Simulation summary

- a Si vacancy near the interface of Al2O3 on Si(001), 8.6 Å into the Si from interface 2, the lower (001) face of Si against Al2O3, at a site bonded to 4 Si: HSE06 hybrid DFT (remark: one site in one model; this method missed its lab check) isotropic 29Si hyperfine parameter at the most spin-polarized atom in charge state -3 -408.8 MHz
- a Si vacancy near the interface of Si3N4 on Si(001), 3.8 Å into the Si from interface 1, at a site bonded to 4 Si: HSE06 hybrid DFT (remark: one site in one model; the defect moves or rebonds away from this site; its rebonding leaves an atom further out short of a bond; this method missed its lab check) isotropic 29Si hyperfine parameter at the most spin-polarized atom in charge state -1 -230.4 MHz
- an O vacancy near the interface of SiO2 on Si0.75Ge0.25(110) strained to Si, 2.6 Å into the amorphous SiO2 from interface 2, at a site bonded to 2 Si: HSE06 hybrid DFT (remark: one site in one model; the carrier is trapped on other atoms nearby; its rebonding leaves an atom further out short of a bond; this method missed its lab check) isotropic 29Si hyperfine parameter at the most spin-polarized atom in charge state +1 -279.3 MHz